DFT results

Task: estimate the ωB97M-V//ωB97X-D3(BJ) result for the CBrI2⁻ + F dissociation channel of isolated CFBrI2⁻ (remark: not checked against measurements).
Answer: fragmentation energy at 0 K 3.77 eV

Task: estimate the ωB97M-V//ωB97X-D3(BJ) result for the gas-phase dissociation WO2H(OiPr)⁺ → W(O)H(OiPr)⁺ + O (remark: not checked against measurements).
Answer: fragmentation energy at 0 K 4.44 eV

Q: What does ωB97M-V//ωB97X-D3(BJ) give for the gas-phase dissociation Se(NH2)(NEtMe)⁺ → Se(NH2)⁺ + NEtMe (remark: not checked against measurements; spin-contaminated; the ion is at best metastable)?
A: The fragmentation energy at 0 K is 3.11 eV.

Task: estimate the ωB97M-V//ωB97X-D3(BJ) result for the gas-phase dissociation Zn(NH2)2⁺ → Zn(NH2)⁺ + NH2 (remark: not checked against measurements).
Answer: fragmentation energy at 0 K 2.81 eV

Q: What does ωB97M-V//ωB97X-D3(BJ) give for the CF2Cl⁺ + CF3 dissociation channel of isolated C2F5Cl⁺ (parent molecule: chloropentafluoroethane) (remark: not checked against measurements)?
A: The fragmentation energy at 0 K is 0.54 eV.

Q: What does ωB97M-V//ωB97X-D3(BJ) give for the gas-phase dissociation PMe2(OSiMe3)⁺ → PMe(OSiMe3)⁺ + CH3 (remark: not checked against measurements)?
A: The fragmentation energy at 0 K is 2.36 eV.

Q: What does ωB97M-V//ωB97X-D3(BJ) give for the gas-phase dissociation AlMe(dmae)⁺ → Al(dmae) + CH3⁺ (dmae: 2-dimethylaminoethoxo) (remark: not checked against measurements)?
A: The fragmentation energy at 0 K is 6.68 eV.

Task: estimate the ωB97M-V//ωB97X-D3(BJ) result for the gas-phase dissociation Ru(CO)(PMe3)⁺ → Ru(CO)⁺ + PMe3 (remark: not checked against measurements; far from the other functionals).
Answer: fragmentation energy at 0 K 3.27 eV

Task: estimate the ωB97M-V//ωB97X-D3(BJ) result for the gas-phase dissociation InMe2(SiH3)⁻ → InMe2⁻ + SiH3 (remark: not checked against measurements).
Answer: fragmentation energy at 0 K 2.12 eV

Q: What does ωB97M-V//ωB97X-D3(BJ) give for the gas-phase dissociation AlH(nPr)⁺ → Al(nPr) + H⁺ (remark: not checked against measurements)?
A: The fragmentation energy at 0 K is 9.27 eV.

Q: What does ωB97M-V//ωB97X-D3(BJ) give for I⁻ formation from gas-phase SeI3⁻ by neutral loss of SeI2 (remark: not checked against measurements)?
A: The fragmentation energy at 0 K is 1.05 eV.

Q: What does ωB97M-V//ωB97X-D3(BJ) give for the reaction SnCl3(OH)⁺(g) → SnCl3(g) + OH⁺(g) (remark: not checked against measurements)?
A: The fragmentation energy at 0 K is 5.49 eV.

Task: estimate the ωB97M-V//ωB97X-D3(BJ) result for the IrO2⁻ + Cl dissociation channel of isolated IrO2Cl⁻ (remark: not checked against measurements).
Answer: fragmentation energy at 0 K 2.60 eV

Task: estimate the ωB97M-V//ωB97X-D3(BJ) result for the gas-phase dissociation Co(EtCp)2⁻ → Co(EtCp)⁻ + EtCp (remark: not checked against measurements).
Answer: fragmentation energy at 0 K 3.78 eV

Q: What does ωB97M-V//ωB97X-D3(BJ) give for cleavage of free WClBr2⁺ into WBr2 and Cl with the charge retained on the Cl fragment (remark: not checked against measurements; a ground state's spin is unsure)?
A: The fragmentation energy at 0 K is 9.27 eV.

Task: estimate the ωB97M-V//ωB97X-D3(BJ) result for the gas-phase dissociation SnH(vinyl)⁺ (rearranged) → SnH + C2H3⁺ (remark: not checked against measurements).
Answer: fragmentation energy at 0 K 4.58 eV